Computed values

amorphous SiO<sub>2</sub> with 4.1×10¹⁴ OH/cm², reaction O-[C3H9Si]* + SiH2(NEt2)2 → O-SiH2(NEt2)* + [C3H9Si]NEt2 (SiH2(NEt2)2 = bis(diethylamino)silane) at a full inhibitor layer of (dimethylamino)trimethylsilane (bound by SiMe3(NMe2) + H* → SiC3H9* + C2H7N; 2.8 per nm²), less one molecule per cell,, 1.45 nm² cell, gas at 10 Pa by transition-state theory on rev-vdW-DF2//r2SCAN+rVV10 (remark: not checked against measurements; from a constrained structure, not a true saddle; one patch of a glass that a learned potential made; the slab has a lower form; with estimated vibrations) → log10 of the net turnover frequency in s⁻¹ at 150 °C, neglecting competing reactions -22.8, log10 of the net turnover frequency in s⁻¹ at 250 °C, neglecting competing reactions -19.2, log10 of the net turnover frequency in s⁻¹ at 350 °C, neglecting competing reactions -16.7
monoclinic HfO2 (P21/c), Si on Hf's site next to a vacancy of Hf, charge -3, spin 1/2, about C1 symmetry, nucleus: Hf with 7 O at 2.04 to 2.27 Å, 4.28 Å from the atom with the most spin by r2SCAN on HSE06 geometries → net spin within the atom's Voronoi cell 0.001 electrons
adsorbed BN(C(CH<sub>3</sub>)(NCH<sub>3</sub>))(CH<sub>3</sub>) on the (111) surface of copper by rev-vdW-DF2 (remark: this method missed its lab check) → ΔE<sub>form</sub> (ref. BH<sub>3</sub>(g), NH<sub>3</sub>(g), CH<sub>4</sub>(g), H<sub>2</sub>(g)) 2.75 eV
clean Ni-terminated NiAl(100) surface (CsCl-type structure), primitive surface cell by r²SCAN → top interlayer relaxation Δd<sub>12</sub> (negative = contraction) -10.7 %
Ga<sub>3</sub>PdSr (Cmcm), r2SCAN structure, axes c < a < b by LAK + Boltzmann transport with a constant relaxation time (remark: the same calculation in r2SCAN missed its lab check on Hall coefficients for a constant mean free path; a component's sign depends on the scattering that is assumed) → 295 K ordinary Hall coeff. (low field, B along a, − for electrons, + for holes) 2.01 ×10⁻¹⁰ m³/C, low-field ordinary Hall constant at 295 K for a field applied along the b direction (positive if hole-like) 0.497 ×10⁻¹⁰ m³/C, ordinary weak-field Hall coefficient at 295 K with the field along the c axis (negative for electron-like carriers) -2.27 ×10⁻¹⁰ m³/C, ordinary R<sub>H</sub> at 295 K (low-field limit, directional average, negative if electron-like) 0.079 ×10⁻¹⁰ m³/C
thermal ALD of RuAl on Al-terminated RuAl(100) from Ru(EtCp)2, then Al(C2H5)3, doses: 10 Pa for 2 s then 100 Pa for 10 s, with 5 s purges by a mean-field microkinetic model on RPBE//rev-vdW-DF2 (worse than guessing on published processes) (remark: this model missed its lab check; depends on steps whose barriers are unknown; the model has no sink for the precursor's carbon, so any that stays limits growth; no growth of RuAl; that may be false, as this functional puts deposition too far uphill; not yet steady) → net Al GPC at 400 °C 0.0092 atoms/nm², net Ru GPC at 400 °C 0.00 atoms/nm²
low-density a-InGaZnO<sub>4</sub> (5.24 g/cm³) with interstitial H, charge +1, as a hydroxyl whose O is bonded to Ga at 1.87 Å, Zn at 2.00 Å, with the next O 1.93 Å from H by r²SCAN (remark: a learned potential made the glass; this method's wavenumbers just missed their lab check) → calculated harmonic O-H stretch frequency 3500 cm^-1, r(O–H) 0.977 Å, net atomic charge of H from Bader analysis 0.61 e
bare W(110), reaction [CHO2]* + Hf(NMe2)4 → NMe2* + [CHO2]Hf(NMe2)3* (Hf(NMe2)4 = tetrakis(dimethylamido)hafnium) at a full inhibitor layer of HCOOH (bound by HCOOH → CHO2* + ½ H2; 7.4 per nm²), less one molecule per cell,, 1.48 nm² cell by rev-vdW-DF2//r2SCAN+rVV10 (remark: not checked against measurements; an unconfirmed saddle) → TS energy relative to separated reactants 1.31 eV, activation energy from the adsorbed state 2.05 eV